Computed values

With RPBE//r²SCAN+rVV10, we obtain for the etch step *Ir + *F → IrF(g) (the Ir is an adatom, and takes F from the terrace) on Ir(111) with 1.0 F/nm² on the terrace (1.02 nm² surface cell) (remark: not checked against measurements; the open-shell product is less sure) a desorption energy of the gaseous product (from its lowest adsorbed form found) of 5.26 eV.

With r²SCAN on r²SCAN+rVV10 geometries, we obtain for a surface Si atom (bonded to 3 O, and to O of the adsorbate; 1.0 Å below the adsorbate-free surface's top heavy atom) beside reacted HCHO (turned into CH3O2 (with OH from the slab, on Si)) on (0001) surface of α-quartz (SiO2) with 9.7 geminal silanol groups per nm² (adsorbed at a surface density of 0.70 × 10¹⁴ per cm²) (remark: other products may be lower) a Bader charge of Si (ground state) of 3.22 e and a Bader charge of Si (with the core hole, counting its charge) of 3.47 e.

With RPBE, we obtain for the bcc W(110) / C40 VSi2(0001) junction (listed from the bottom up, matched at 10:4 surface cells, strained by up to 0.5%, each crystal's close-packed rows turned from the last one's by 4°) (remark: the same calculation in r2SCAN missed its lab check; an idealized interface) a work of adhesion (between the lower W and the upper VSi2) of 4.03 J/m².

Calculations on amorphous indium gallium zinc oxide (In:Ga:Zn = 4:1:1 in atomic ratio) with interstitial hydrogen (averaged over sites) with HSE06 (relaxed in HSE06) + transition-state theory with r²SCAN prefactors (remark: a learned potential made the glass; not checked against measurements) yield a log10 of the lowest-barrier hop's rate per second (charge +1, the proton moves to another O, at 100 °C) of 6.7, a log10 of the lowest-barrier hop's rate per second (charge +1, the proton moves to another O, at 250 °C) of 8.5 and a log10 of the lowest-barrier hop's rate per second (charge +1, the proton moves to another O, at 400 °C) of 9.5.

Calculations on a surface N atom (bonded to H and Si, and to Si of the adsorbate; level with the adsorbate-free surface's top heavy atom) beside the adsorbed product of the step N-H* + N-Si(SiCl3)Cl2* → (N)2Si(SiCl3)Cl* + HCl (earlier: Si2Cl6 binds at N-H and loses Cl as HCl; SiCl3 = trichlorosilyl) on (0001) face of beta-Si3N4 bearing 6.0 NH2 and 6.0 NH species per square nanometre (adsorbed at a surface density of 0.67 × 10¹⁴ per cm²) with r²SCAN+rVV10 (remark: the product may have lower forms) yield a bond length N-H of 1.01 Å, a bond length N-Si of 1.72 Å and a bond length N-Si (to the adsorbate) of 1.70 Å.

Calculations on layered hexagonal (held flat) AlN with Gd on 16.7% of the cation sites (stress-free, one quasi-random Al40Gd8N48 cell) with HSE06 on r²SCAN+rVV10 geometries (remark: not checked against measurements) yield an energy relative to the wurtzite phase of 260.8 meV per formula unit.

With transition-state theory on rev-vdW-DF2//r²SCAN+rVV10, we obtain for the reaction Si-H* + aniline → Si-NHPh* + H2 on Si(110) covered by a monolayer of hydrogen (one atom bound to each uppermost Si) (supercell area 1.25 nm², p_gas = 10 Pa) (remark: this method missed its lab check on sticking probabilities; with estimated vibrations) a Arrhenius activation energy of the reaction from the adsorbed state (250 °C) of 1.99 eV, a log10 of the rate constant of the reaction from the adsorbed state in s⁻¹ (250 °C) of -7.7, a log10 of the reverse rate constant in s⁻¹ (250 °C) of -7.1 and a log10 of the reaction probability per collision (250 °C) of -20.7.

With r2SCAN, we obtain for the (130) twin boundary of monoclinic HfO2 (remark: a lower structure may exist) a shortest Hf-Hf distance of 3.26 Å, a shortest Hf-O distance of 1.94 Å and a shortest O-O distance of 2.31 Å.

With RPBE//r²SCAN+rVV10, we obtain for the reaction AsH2* + H* → AsH* + H2(g) (elimination from an adsorbed fragment; the group's H leaves with the other site's H) at the two atoms of one dimer (Ge-AsH2 and Ge-H) on otherwise hydrogen-covered silicon (001)-(2×1) surface (2.36 nm² surface cell) (remark: not checked against measurements; the path's product lies well above the lowest) a reaction energy (to the adsorbed products, before desorption) of 1.54 eV.

Calculations on Br atom loss from gaseous HOBr to form OH with CCSD(T)//ωB97X-D3(BJ) (remark: not checked against measurements) yield a bond dissociation energy at 0 K of 2.07 eV.

Calculations on the Σ5 (310)[001] symmetric tilt grain boundary in diamond-cubic C with r2SCAN yield a shortest C-C distance of 1.50 Å.

Calculations on C substituting for Ga at the (111) coherent twin boundary in GaAs (F-43m) (rotational twin, defect charge q = +1) with r²SCAN (VASP) yield a Bader charge of C (on the site nearest the fault plane) of -0.8 e, a shortest C-As distance (on the site nearest the fault plane) of 2.112 Å, a displacement of C off its site (on the site nearest the fault plane) of 0.02 Å, a Bader charge of C (far from the fault) of -0.8 e, a shortest C-As distance (far from the fault) of 2.112 Å and a displacement of C off its site (far from the fault) of 0.00 Å.

Calculations on the reaction [C4H7O]* + HfCp(NMe2)3 → NMe2* + [C4H7O]Hf(C5H5)(NMe2)2* (HfCp(NMe2)3 = (cyclopentadienyl)tris(dimethylamido)hafnium) at a full inhibitor layer of butanal (bound by butanal → C4H7O* + ½ H2; 3.8 per nm²) on clean Ru(0001) (supercell area 1.57 nm², p_gas = 10 Pa) with transition-state theory on r²SCAN+rVV10 (remark: not checked against measurements; an unconfirmed saddle; with estimated vibrations) yield a log10 of the prefactor of the reaction from the adsorbed state in s⁻¹ (250 °C) of 8.4 and a log10 of the rate constant of the reaction from the adsorbed state in s⁻¹ (250 °C) of -14.6.

Calculations on the reaction CCHCHC* → CHCHC* + C* on Si/Ti-terminated C54-TiSi2(131) (axes a < b < c) with harmonic transition-state theory on rev-vdW-DF2 (remark: this method missed its lab check on barriers; the saddle has no imaginary mode on a rigid slab; the barrier may be too low, as DFT didn't follow the whole path) yield a log10 of the forward rate constant in s⁻¹ (200 °C) of -3.3, a log10 of the forward rate constant in s⁻¹ (300 °C) of -0.4 and a log10 of the forward rate constant in s⁻¹ (400 °C) of 1.6.

With r²SCAN with semicore states, we obtain for an O atom (bonded to 2 In and 1 Ga at 1.83 to 2.12 Å) in a-InGaZnO (In:Ga:Zn = 3:1:1) (defect-free quenched configuration #2) (remark: such values missed their lab check; a learned potential made the glass) a quadrupole coupling C_Q of ¹⁷O of 5.75 MHz.

With r²SCAN+rVV10, we obtain for tetrakis(dimethylamido)hafnium adsorbed on a full inhibitor layer of bis(dimethylamino)dimethylsilane (bound by SiMe2(NMe2)2 + H* → SiC4H12N* + C2H7N; 3.1 per nm²), less one molecule per cell, on amorphous Ta2O5 with 4.7 OH/nm² (1.27 nm² supercell) (remark: not checked against measurements; one patch of a glass that a learned potential made; the slab has a lower form) a molecular adsorption energy (negative if bound) of -0.95 eV.

With r2SCAN, we obtain for the Frank partial of interstitial type in BP (F-43m) (Burgers vector 1/3⟨111⟩, line along ⟨110⟩, fault plane (111), core structure: 5/7 ring, with every atom fourfold, dipole array with cores 16 Å apart) (remark: the same calculation in HSE06 missed its lab check; the cell has little or no gap, so it may not be converged; bands overlap or are partly filled) a highest filled level above the bulk valence band (over both cores, with a bulk gap of 1.42 eV) of 0.51 eV and a lowest empty level above the bulk valence band (over both cores, with a bulk gap of 1.42 eV) of 0.51 eV.

Calculations on an interstitial In in organosilicate glass (SiCOH) with a methyl-to-Si ratio of 1 (charge state +1, ground-state site in each structural model, averaged over models) with r2SCAN (remark: this method missed its lab check; the glass is a bond-switching model) yield a distance from In to its nearest atom of 2.53 Å.

With ωB97X-D3(BJ), we obtain for the reactant-side complex (gas-phase addition, MoOCl3 + CH3OH → Mo(CH3O)(OH)Cl3) (spin multiplicity 2) a H-O distance (bond that the reaction breaks) of 0.97 Å, a H-O Mayer bond order (bond that the reaction breaks) of 0.93, a Mo-O distance (bond that the reaction forms) of 2.18 Å, a Mo-O Mayer bond order (bond that the reaction forms) of 0.34, a H-O distance (bond that the reaction forms) of 3.29 Å and a H-O Mayer bond order (bond that the reaction forms) of 0.00.

With r2SCAN, we obtain for a Ga atom (neighbours O at 1.84, 1.85, 1.87 and 1.88 Å; nearest metal Ga at 3.07 Å; 3.31 Å from the defect) at an O vacancy (charge +1; the missing O was bonded to 2 In and 1 Ga; nearest metals In at 1.1 Å, In at 2.4 Å, Ga at 2.9 Å, Ga at 3.3 Å and Zn at 3.7 Å) in amorphous InGaZnO4 (cooled at 270 K/ps) (remark: a learned potential made the glass; the structure isn't a minimum in HSE06; this form is never the stable one in HSE06) a net s spin on the atom (in its PAW sphere) of 0.002 electrons, a net p spin on the atom (in its PAW sphere) of -0.001 electrons and a net d spin on the atom (in its PAW sphere) of 0.002 electrons.

With r²SCAN+rVV10, we obtain for one CO2 molecule in amorphous SiBCN containing 8 atomic percent hydrogen (modeled as Si28B24N54C8H10) (single-cell bottleneck, center-to-nearest-atom distance 2.43 Å in the pristine glass, closest approach 1.92 Å between O and H) (remark: not checked against measurements; the glass is a bond-switching model; for the intact gas, which may also react with the glass; the gas reacts beyond the saddle) a barrier to permeation (highest point of the easiest path through the glass, relative to the free gas) of 0.48 eV, a barrier to diffusion (highest point of the easiest path through the glass, relative to the lowest site) of 1.11 eV and a zero-point correction to the barrier to permeation of 0.01 eV.

Calculations on the reaction C=C + HF → C(F)-CH of one molecule with one C=C bond in amorphous hydrogenated carbon (a-C:H) containing 36 at.% hydrogen (C96H54 model) (at one 1.35 Å bond picked as typical, with the attacked C bonded to 3 C, and the double bond's other C to 1 H and 2 C at angles of 120° and 124° to the bond) with r²SCAN on r²SCAN+rVV10 geometries (remark: not checked against measurements; the glass is a bond-switching model) yield an energy of the molecule beside the bond before it reacts (relative to the free gas and the empty glass) of -0.27 eV.

Calculations on the ionizing electron–Fe(CO)3(PH3) collision in the gas phase that yields the Fe(CO)2(PH3) cation, a neutral CO fragment and 2 free electrons with B2GP-PLYP-D3(BJ)//ωB97X-D3(BJ) (remark: not checked against measurements; a ground state's spin is unsure; spin-contaminated) yield a thermochemical threshold energy at 0 K of 7.92 eV.

Calculations on a single S-for-Ni substitution (site depth 0.7 Å) in Ni-terminated δ-Ni2Si(100) (cell edges b₀ < a₀ < c₀, S sits off the site in the optimized structure) with BEEF-vdW on rescaled rev-vdW-DF2 geometries (remark: the same calculation in rev-vdW-DF2 missed its lab check on pure metals; run without spin, though it may be magnetic; metastable, as the impurity lies lower away from the site) yield a segregation energy (from the like site 3.8 Å deep, negative if this site is favored) of -2.06 eV.